First-principles data

Zr at the Σ7 (321)/[1̄11] symmetric tilt GB in bcc Mo, Mo-site substitution, d = 2.9 Å from the GB plane, GB area per solute 0.93 nm² by r²SCAN (remark: this method missed its lab check) → E_seg relative to a substitutional site in bulk Mo (negative if bound) 0.11 eV